Simulation summary

Task: estimate the r2SCAN result for BaRh5As3 [Cmcm, #63].
Answer: plasma frequency ω_p 1.95 eV, square root of the mean-square Fermi velocity 2.42 ×10⁵ m/s, electrical resistivity times electron MFP 33.8 ×10⁻¹⁶ Ω m², smallest intraband plasma frequency 1.76 eV, Drude plasma energy (maximum over directions) 2.20 eV and resistivity–mean free path product along the best axis 28.7 ×10⁻¹⁶ Ω m²

Task: estimate the HSE06 result for TlScGeBr6 [P312, #149].
Answer: theoretical bandgap energy 3.5 eV